Calculated properties

crystal; symmetry; case; theory; remark; result
Mg4Bi3; I-43d; neutral Bi-on-Mg antisite, 28-atom cell, Bi-rich; r2SCAN+SOC; -; formation energy E_f 0.7 eV
tetragonal Sr2Cu(101) surface; #139; 11.0 Å thick film; mBEEF; -; vacuum work function 2.7 eV
wolframite-type indium vanadate; #13; -; PBEsol+DMFT; -; "maximum dynamically screened moment of a d shell in the paramagnetic state 0.036 μB; maximum equal-time d-shell moment 1.454 μB"
orthorhombic ordered In0.75Ga0.25As0.5Sb0.5; #25; substitutional tin impurity at the antimony site, 1-in-8 replacement; PET-MAD-S 1.6 (machine-learned potential); -; substitutional energy 0.9 eV
Pt9In2Bi; P4/mmm; neutral Bi-on-In antisite, 24-atom cell, from the pure elements; r²SCAN; -; formation energy E_f 1.9 eV
hexagonal Nb12AlSi5C6; #189; -; MACE-MPA-0 (machine-learned potential); -; "aggregate shear-wave velocity V_S 3.505 km/s; Debye temperature (elastic) 482.6 K"
tetragonal Zr2Si (dizirconium silicide); #140; substitutional barium impurity at the zirconium site, 1-in-16 replacement; r²SCAN; -; "cell parameter a 6.701 Å; c-axis length 5.346 Å; avg. dopant–NN distance (15 neighbors) 3.335 Å; change in cell volume per atom 3.126 %"
tetragonal Fe7Co(100) surface; #139; 5.9 Å thick film; HSE; doubtful: it includes the strain energy of another functional's geometry; γ_surf 2.2 J m⁻²
rhombohedral GeSbTe3; #160; free-standing 2D crystal, layer count 1; rVV10; doubtful; vacuum work function 5.1 eV
trigonal LaScCu3Ni; #156; -; r²SCAN; -; "electronic DOS in a window of about ±0.4 eV centered on the Fermi energy 0.643 states/eV per atom; mixing enthalpy with respect to P6/mmm LaScCu4 and P6/mmm LaScNi4 -3.483 meV per atom"
monoclinic ordered PdTe0.5SeS0.5(100) surface; #4; 6.1 Å thick film; rev-vdW-DF2; -; E_vac − E_CBM 4.2 eV
Ag4GeSb3Te8; R-3m; -; r²SCAN; -; "cell parameter a 8.575 Å; c-axis length 20.79 Å"